Calculated properties

Crystal & Space group & Theory & Enthalpy of mixing ΔH_mix from the I4/mmm end members Bi2O2Se and Bi2O2Te [meV atom⁻¹] \\
\hline
Bi4O4TeSe & Cmmm & SevenNet-l3i5 (machine-learned potential) & 3.550 \\